Formula  Symmetry  Case  Theory  Remark  Result
Ni3Zn5  Cmmm  -  r²SCAN  -  density ρ 8.64 g/cc; energy relative to the most stable decomposition products 26 meV atom⁻¹; E_coh 2.87 eV per atom; Fermi-level density of states 0.42 per eV per atom
MgNiCu4  Cmmm  -  r²SCAN  -  E_form 0.0 eV per atom
NbTc2Sb  Fm-3m  -  r²SCAN  -  calculated Eg 0.0 eV
cadmium thiogallate (CdGa2S4)  -  -  r²SCAN  -  calculated Kane energy at the minimum direct band gap 9.41 eV; calculated absorption onset offset E_onset − Eg 0.04 eV
PaO  Fm-3m  -  r²SCAN  -  largest site-resolved magnetic moment 0.35 μB; saturation magnetisation μ_0M_s 0.20 T; absolute value of the spin polarization at EF 74 %; FM stabilisation energy against the most favourable competing order 19 meV per magnetic atom
Li2SnO2  P21/m  -  optB86b-vdW  -  E_form -1.7 eV per atom
Cs2Ga18Se19  P-6  -  r²SCAN+rVV10  without LO-TO splitting  highest phonon wavenumber at q = 0 (without LO–TO splitting) 309 cm^-1
SrCaPd  Pnma  wavelength: 633, thickness: 10  GGA-PBE  -  minimum plasma frequency over polarization directions 2.58 eV; reflectivity R(λ = 633 nm) 60 %; Q_LSP (−ε′/ε″) at 633 nm 0.72; color coordinate L* 79; a* 0.00; b* (yellowness/blueness) 17
ScBeSi  P6_3/mmc  -  r²SCAN  -  density ρ 3.01 g/cc; Fermi-level density of states 0.41 per eV per atom
LaBrCl2  P2_1/m  -  r²SCAN+rVV10  -  E_form -2.7 eV per atom
SrCaTi2O6  Pmn2_1  -  G0W0 from r²SCAN (with r²SCAN's spin-orbit coupling added)  -  calculated smallest direct gap from G0W0 with spin-orbit coupling 4.10 eV; calculated energy of the minimum direct gap above Eg in G₀W₀ with SO coupling 0.03 eV
Rb3WO3F3  R3  -  HSE  -  calculated Eg 6.2 eV